DFT results

LaRu2(110) on top of HfGeTe4(010); r2SCAN+rVV10; shortest distance across: 2.49 Å; interface dipole: -0.53 eV
tetragonal yttrium disilicide (101) on top of nickel fluoride (100); r2SCAN+rVV10; shortest distance across: 2.15 Å; interface dipole: -2.03 eV
Hf3AlN(001) on top of calcium hydride iodide (001); r2SCAN+rVV10; shortest distance across: 3.05 Å; interface dipole: 0.53 eV
TiAlN2(001) [rock salt (100)] on top of potassium arsenide (10-11); r2SCAN+rVV10; shortest distance across: 2.54 Å; interface dipole: 0.50 eV
rhenium(0001) on top of hafnium triselenide (001); r2SCAN+rVV10; shortest distance across: 2.54 Å; interface dipole: 0.16 eV
dihafnium silicide (101) on top of bismuth trifluoride (010); r2SCAN+rVV10; shortest distance across: 1.95 Å; interface dipole: -2.25 eV
Co2FeAl(111) on top of molybdenum diselenide (0001); r2SCAN+rVV10; shortest distance across: 2.37 Å; interface dipole: -0.47 eV
Im-3m Ra(110) on Cc Cu2SnS3(010); r2SCAN+rVV10; shortest distance across: 3.10 Å
Y4C5(110) on top of zinc metasilicate (110); r2SCAN+rVV10; shortest distance across: 2.07 Å; interface dipole: -1.21 eV
Fm-3m Co2MnSi(110) on Ia-3 Gd2O3(110); r2SCAN+rVV10; shortest distance across: 1.86 Å; interface dipole: 1.79 eV
ruthenium diboride (100) on top of cesium bromide (110); r2SCAN+rVV10; shortest distance across: 2.90 Å; interface dipole: 2.00 eV
TiAlN2(001) [rock salt (100)] on top of Ca2PI(10-14); r2SCAN+rVV10; shortest distance across: 2.55 Å; interface dipole: -0.81 eV
R-3c LaAlO3(01-12) on Fm-3m PbTe(100); r2SCAN+rVV10; shortest distance across: 2.24 Å
Fm-3m Th(111) on Ia-3 Gd2O3(110); r2SCAN+rVV10; shortest distance across: 2.26 Å; interface dipole: 2.72 eV
zirconium monotelluride (11-20) on top of hexagonal boron nitride (0001); r2SCAN+rVV10; shortest distance across: 3.48 Å; interface dipole: 0.30 eV
CuAl(001) on top of strontium hydride chloride (001); r2SCAN+rVV10; shortest distance across: 2.42 Å; interface dipole: 0.66 eV